First-principles data

Crystal; Space group; Case; Theory; Remark; Specific surface energy [J/m²]
CaZn2As2; P-3m1; (11-20) surface plane, 8.4 Å thin film; revPBE+D3(BJ); -; 1.23
rh-In2O3; -; (0001) surface plane, 12.3 Å thin film; r²SCAN; -; 1.36
NaCl-type GaN; -; (001) surface plane, 10.6 Å thin film; PBEsol; -; 1.06
monoclinic NaOH; -; (010) surface plane, 8.4 Å thin film; r²SCAN; -; 0.52
B20 CoSi; P213; (001) surface plane, 4.4 Å thin film; PBEsol; -; 2.21
orthorhombic Mo2C; -; (010) surface plane, 9.1 Å thin film; MACE-MPA-0 (machine-learned potential); -; 2.95
Zr2Ir; I4/mcm; (101) surface plane, 10.6 Å thin film; r²SCAN; -; 1.88
Al3P2As; P3m1; (11-20) surface plane, 5.9 Å thin film; PBEsol; -; 0.97
vacancy-ordered double perovskite Cs2TeI6; -; (111) surface plane, 20.1 Å thin film; PBE; -; 0.04
ZrTiSi2; Pmc21; (010) surface, 5.1 Å film; r²SCAN; doubtful: it includes the strain energy of another functional's geometry; 2.36
TaNb2N3; P-6m2; (11-20) surface, 8.8 Å film; PBEsol; -; 3.30
SrNiO2; Cmcm; (001) surface plane, 5.6 Å thin film; PBEsol; -; 1.11
NbMoN2; P-6m2; (11-20) surface, 5.9 Å film; PET-MAD-S 1.6 (machine-learned potential); -; 1.87
RhPtO4; Cmmm; (010) surface plane, 9.7 Å thin film; MACE-MPA-0 (machine-learned potential); -; 0.71
SnGe2Se3; P3m1; (11-20) surface plane, 8.0 Å thin film; SevenNet-l3i5 (machine-learned potential); -; 0.18
Te; P3121; (0001) surface, 6.0 Å film; PET-OMat-S (machine-learned potential); -; 0.18